formula & space group & system & theory & result \\
\hline
AgAl$_4$Co$_3$ & P3m1 & - & r2SCAN+rVV10 & calculated density 5.970 g/cm^3; average nearest-neighbor distance 2.526 angstrom; lattice constant a 2.740 angstrom; cell length c 16.79 angstrom; average nearest-neighbor distance at the 12-coordinate Ag site 2.748 angstrom \\
SbAl4PAs4 & Imm2 & at 2 GPa & PET-OMAD-S (machine-learned potential) & cell volume per atom 23.4 Å^3/atom \\
CuFePtZn & I-4m2 & - & DFT (PBEsol) & enthalpy of formation -0.14 eV atom⁻¹ \\
BiPd$_5$Zn & P4/mmm & - & PET-MAD-S 1.6 (machine-learned potential) & K$_0$ 127 GPa \\